PF2 adsorbed on Al-terminated NiAl(100) was studied in rev-vdW-DF2 (remark: an adsorbate has partly split), where its shortest bond from adsorbate F to surface Al equals 1.77 Å, its shortest bond from adsorbate P to surface Al equals 2.60 Å and its F-P bond length within the adsorbate equals 2.10 Å.

cleavage of SiH2I2* into SiH2I* + I* on a tetragonal MoSi2(112) slab terminated by Si and pre-covered by 9.7 CO per nm² (cell cross-section 1.24 nm^2) was studied in rev-vdW-DF2 (remark: this method missed its lab check on clean surfaces' barriers; the layer has a lower arrangement that the search missed; the barrier may be too high, as the path starts above the reactants' lowest state; the surface itself rearranges; counts from the reactant's rearranged layer; the top may be too high, as its layer is in a higher form than the reactant's; may include a further rebuilding of the surface), where its energy of the transition state relative to the gas-phase reactant equals 1.41 eV.

Within PBEsol ΔSCF on r²SCAN+rVV10 geometries, a surface Hf atom (bonded to 5 O, and to O of the adsorbate; 1.2 Å below the adsorbate-free surface's top heavy atom) beside reacted O3 (split into HO2 (with H from the slab, on Hf) and H2NO (with NH2 from the slab, with no bond to the surface)) on aminated (001)-oriented monoclinic HfO2 with surface densities of 3.8 nm⁻² for bridging NH2 and 3.8 nm⁻² for bridging OH (adsorbate coverage of 0.95 per nm²) (remark: its lab check passed, but had no case like this; the surface is metastable, as it has a lower form; other products may be lower; less sure for a transition metal in a compound) is found to have a core-level Hf 4f7/2 binding-energy shift (relative to the substrate's own line) of -0.11 eV.

An O atom (bonded to 2 Ga and 1 Zn; 2.59 Å from the defect) at interstitial H (charge -1; as H on metal; nearest metals Zn at 1.6 Å, Zn at 1.7 Å, Zn at 2.9 Å, Zn at 3.1 Å and Ga at 3.2 Å) in amorphous gallium zinc oxide with an atomic Ga:Zn ratio of 1:2 was studied in DFT (r2SCAN) (remark: not checked against measurements; a learned potential made the glass; usually not the lowest form at this charge; without the cell's charged background, about 0.2 eV higher per unit of positive charge; with the core hole its sign may differ), where its initial-state O 1s binding-energy shift (relative to its element's mean in the defect-free film) equals 0.24 eV and its initial-state O 1s binding-energy shift (relative to the same atom without the defect) equals -0.01 eV.

The band of the Si-O stretch of OH bonded to Hf and Si (one mode per cell) at the reacting site before the step O-HfBr3* + H2O → O-HfBr2(OH)* + HBr (earlier: HfBr4 binds at O-H and loses Br as HBr) on hydroxylated (101) face of α-cristobalite SiO2 with 4.9 OH nm⁻² present as single silanols (supercell cross-section 1.6 nm²) was studied in r²SCAN+rVV10, where its mean length of the stretching bonds equals 1.677 Å and its Cartesian force constant between the bond's two atoms (along the bond) equals 18.4 eV/Å².

the SiCl adsorbate on Rh(100) was studied in rev-vdW-DF2, where its net Bader charge on the adsorbate equals 0.59 e, its work function change on adsorption (one adsorbate per 1.16 nm²) equals 0.18 eV and its highest harmonic wavenumber of the adsorbate equals 556 cm-1.

The reaction O-Ta(NMe2)4* + H2O → O-Ta(NMe2)3(OH)* + HNMe2 (co-reactant's ligand exchange; following O-H* + Ta(NMe2)5 → O-Ta(NMe2)4* + HNMe2; the grafted Ta is bonded to one O of the surface) on hydroxylated α-Al2O3(0001) with 15.3 bridging OH per nm² (slab area 1.37 nm² per cell) was studied in r²SCAN+rVV10 (remark: this method missed its lab check on barriers; a higher saddle may lie on the way), where its activation barrier (from the adsorbed state) equals 0.62 eV, its transition-state energy (relative to the separated reactants) equals -0.05 eV and its reverse barrier (from the adsorbed products) equals 1.30 eV.

Within DFT (r2SCAN), Nb transport along the (11-22)/[1-100] symmetric tilt grain boundary in hexagonal close-packed Ru (remark: this method missed its lab check) is found to have a migration barrier of the pair of substitutional Nb and a vacancy on Ru sites (along [1-100]) of 2.23 eV and a migration barrier of the pair of substitutional Nb and a vacancy on Ru sites (along [11-2-3]) of 1.69 eV.

Within DFT (r2SCAN), the Cl-vacancy pair (Cl_Te–v_Cd) in CdTe (charge -1, C3v symmetry, atom: the defect's Cl, with 3 Cd as neighbours) is found to have a single-atom (Einstein) wavenumber (stiffest axis, with all other atoms held) of 135 cm-1, a single-atom (Einstein) wavenumber (middle axis, with all other atoms held) of 135 cm-1, a single-atom (Einstein) wavenumber (softest axis, with all other atoms held) of 93 cm-1 and a single-atom (Einstein) wavenumber (stiffest axis, with all other atoms held, 64-site cell, one k-point) of 136 cm-1.

Within DFT (PBEsol), the band of the bend of SiH bonded to three Si (4 modes per cell) beside the reacting site before the step SiH3CH3(g) → SiH3* + CH3* (at two bonded surface atoms (bare Si and bare Si)) on H/Si(110) (H-capped everywhere but the reacting site) (supercell cross-section 1.3 nm²) (remark: not checked against measurements; rough, from few k-points) is found to have an infrared intensity (per cell, summed over both in-plane directions) of 1100 km/mol.

Within r²SCAN+rVV10, atomic N adsorbed on GaN(0001), with three F for every four top Ga atoms (coverage 0.95 per nm²) (remark: the slab has an unscreened polarization field; a bond of the surface opens) is found to have a deformation energy of the surface of 2.96 eV, an interaction energy of the deformed adsorbate and surface of -5.03 eV, a nonlocal dispersion term of the adsorption energy of -0.11 eV, a zero-point energy change on adsorption of 0.12 eV and a highest harmonic wavenumber of the adsorbate of 1168 cm-1.

An ordered monolayer of the carboxylic acid C12H25NO2 (R-COOH → RCOO* + ½ H2, R = 11-aminoundecyl) on Co(0001) (clean surface) (2-molecule cell, 5.44 molecules/nm²) was studied in rev-vdW-DF2 (remark: this kind of calculation missed its lab check), where its monolayer thickness (from the uncoated surface's top atom to the molecules', not counting H) equals 16.5 Å.

The etch step (*N)2SiF2 + HF(g) + HF(g) → (*N)SiF3 + *NH + HF(g) (HF breaking the Si-N back bond, with a second HF as the proton's relay; once the site has reacted with 1 HF; the site also has a dative bond to *NH2) on β-Si3N4(0001) slab covered with 6.0 F/nm² and 6.0 NH/nm² (supercell cross-section 1.50 nm²) was studied in HSE06-D3(BJ)//r²SCAN+rVV10 (remark: not checked against measurements), where its co-adsorption energy of both molecules before reaction (negative if bound) equals -1.01 eV.

Within HSE06 at r²SCAN's lattice, the S-Si pair (S_N–Si_Al) in AlN (charge 0, C1 but nearly Cs symmetry, atom: the defect's Si, with 3 N, 2 Al and 1 S as neighbours) is found to have a single-atom (Einstein) wavenumber (stiffest axis, with all other atoms held) of 526 cm-1.

Within r²SCAN with semicore states, a Zn atom (bonded to 4 O at 1.91 to 2.03 Å) in amorphous In-Zn oxide (In:Zn = 1:2) (defect-free, quenched sample 5) (remark: such values missed their lab check; a learned potential made the glass) is found to have a quadrupole coupling C_Q of ⁶⁷Zn of -18.6 MHz.

Within r²SCAN+rVV10, vacancy–substitutional complex V_Se–Ni_W in a freestanding 2H-WSe2 sheet (remark: such values missed their lab check) is found to have a transition level above valence band (-1/-2) of 2.13 eV, a transition level below conduction band (-1/-2) of -0.42 eV and a transition level relative to the vacuum level (-1/-2) of -3.22 eV.